formula, symmetry, system, theory, shortest O-Zr distance [Å], distance of O from the nearest ideal C site (a vacated one) [Å]
ZrC, Fm-3m, "O trapped at a vacancy of C, O next to 6 Zr", r²SCAN, 2.40, 0.00